At the RPBE on rescaled r²SCAN geometries level, cleavage through a sheet of Re on Co sites in the (111) plane of CoSi2 (cobalt disilicide) [No. 225] (fluorite-type structure, 2.05 Re per nm² (1 per 4 primitive surface cells), charge-neutral cell, cleaved between atomic planes 1.53 Å apart, Si-terminated on both sides) (remark: not checked against measurements) shows a rigid ΔW_sep per Re atom (doped minus pure crystal) of -0.37 eV, a critical stress σ_c for rigid cleavage, estimated at the r²SCAN peak-stress opening of 24.4 GPa and a relative change in cohesive strength vs. the pure crystal (estimated at the r2SCAN peak-stress separation) of -2.9 %.